compound; system; method; remark; result
O-decorated •Si≡Si_3 center in the near-interface region of a HfO2/Si(001) stack; bottom interface Si(001)/HfO2, no. 2, 0.7 Å on the Si side; DFT (r2SCAN); "one site in one model; the site was built around H, so may be tight; a lower structure may be missing; the passivant also bonds to other atoms; not checked against measurements"; "Eb(O) at constant q = -1 (vs. free O atom, Eb > 0 means bound) 7.62 eV; binding energy relative to an isolated O atom with the Fermi level at the Si valence band maximum (positive = bound) 7.62 eV; energy gained on binding a free oxygen atom when the Fermi level lies at silicon mid-gap 7.62 eV; O binding energy with respect to the isolated atom, Fermi energy at the conduction-band edge of Si (positive if binding is favourable) 7.62 eV"
selenium vacancy with an added oxygen atom near the interface of amorphous Al2O3 on monolayer WSe2; 1.6 Å from interface 1 in monolayer WSe2; HISS; "one site in one model; includes a wider rearrangement of the stack; an unsure charge correction; not checked against measurements"; "Eb(O) at constant q = -2 (vs. free O atom, Eb > 0 means bound) 6.72 eV; binding energy of O relative to the free atom (positive = bound), Fermi energy at the conduction band edge of monolayer WSe2 6.70 eV"
V_S–O complex near the a-HfO2/1L-MoS2 interface; 1.5 Å from interface 1 in monolayer MoS2; r²SCAN+rVV10; "one site in one model; a nearby site is lower; a lower state of another sort isn't counted; a broken-symmetry spin state; not checked against measurements"; binding energy of O relative to the free atom (positive = bound), Fermi energy at the conduction band edge of monolayer MoS2 6.71 eV
a Ge dangling bond (backed by two Ge and one O) with added O near the interface of GeO2 on Ge(001); 0.8 Å into the Ge from interface 1; hybrid DFT (HSE06); "one site in one model; the site was built around H, so may be tight; a lower structure may be missing; the passivant also bonds to other atoms; its depth differs with its charge; not checked against measurements"; "Eb(O) at constant q = -1 (vs. free O atom, Eb > 0 means bound) 4.92 eV; energy gained on binding a free oxygen atom when the Fermi level lies at germanium mid-gap 4.92 eV; O binding energy with respect to the isolated atom, Fermi energy at the conduction-band edge of Ge (positive if binding is favourable) 4.92 eV"
a Ga dangling bond (backed by three N) with added O near the interface of SiO2 on the polar faces of Al0.25Ga0.75N; 0.6 Å into the Al0.25Ga0.75N from interface 1, the metal face, (0001), of Al0.25Ga0.75N against SiO2; HISS; "one site in one model; the site was built around H, so may be tight; a lower structure may be missing; the passivant also bonds to other atoms; not checked against measurements"; "Eb(O) at constant q = 0 (vs. free O atom, Eb > 0 means bound) 3.96 eV; Eb(O) at constant q = -1 (vs. free O atom, Eb > 0 means bound) 6.78 eV; binding energy relative to an isolated O atom with the Fermi level at midgap of Al0.25Ga0.75N (positive = bound) 3.56 eV; Eb vs. free O atom (EF = Ec of Al0.25Ga0.75N, > 0 if bound) 6.78 eV"
a C dangling bond (backed by three Si) with added O near the interface of SiO2 on the polar faces of 4H-SiC; 0.9 Å into the 4H-SiC from interface 2, the C face, (000-1), of 4H-SiC against SiO2; DFT (r2SCAN); "one site in one model; the site was built around H, so may be tight; a lower structure may be missing; the passivant also bonds to other atoms; not checked against measurements"; "Eb(O) at constant q = -1 (vs. free O atom, Eb > 0 means bound) 3.88 eV; energy gain on capture of a neutral O atom from vacuum (Fermi level at the 4H-SiC conduction-band minimum, positive if exothermic) 3.88 eV"
near-interface V_P-O defect in an Al2O3/In-terminated InP(001) stack; 2.0 Å inside InP from interface 1, the cation-terminated top InP (001) surface capped by Al2O3; hybrid DFT (HSE06); "one site in one model; includes a wider rearrangement of the stack; not checked against measurements"; "Eb(O) at constant q = +1 (vs. free O atom, Eb > 0 means bound) 5.32 eV; Eb(O) at constant q = 0 (vs. free O atom, Eb > 0 means bound) 5.20 eV; Eb(O) at constant q = -1 (vs. free O atom, Eb > 0 means bound) 5.67 eV; binding energy with respect to free atomic oxygen (positive if favorable) for a Fermi level at the InP valence band edge 5.32 eV; binding energy relative to an isolated O atom with the Fermi level at midgap of InP (positive = bound) 5.32 eV; Eb vs. free O atom (EF = Ec of InP, > 0 if bound) 5.67 eV"
an N vacancy with added O near the interface of Si3N4 on Si(001); 2.1 Å into the amorphous Si3N4 from interface 1; hybrid DFT (HSE06); "one site in one model; includes a wider rearrangement of the stack; the defect moves or rebonds away from this site; not checked against measurements"; "Eb(O) at constant q = -1 (vs. free O atom, Eb > 0 means bound) 9.46 eV; O binding energy with respect to the isolated atom, Fermi energy at the conduction-band edge of Si (positive if binding is favourable) 9.23 eV"